Computed values

With r2SCAN ΔSCF on r2SCAN+rVV10 geometries, we obtain for a surface In atom (bonded to 3 O, and to C of the adsorbate; 0.6 Å below the adsorbate-free surface's top heavy atom) beside reacted InEt3 (split into C4H10In (on O) and C2H5 (on In)) on bare non-crystalline InGaZnO4 (adsorbed at an areal density of 0.86/nm²) (remark: its lab check passed, but had no case like this; one small patch, and a learned potential made the glass; other products may be lower) a core-level In 3d5/2 binding-energy shift (relative to the substrate's own line) of -0.02 eV, an initial-state part of the In 3d5/2 shift (relative to the substrate's own line) of -0.02 eV and a final-state (screening) part of the In 3d5/2 shift (relative to the substrate's own line) of 0.00 eV.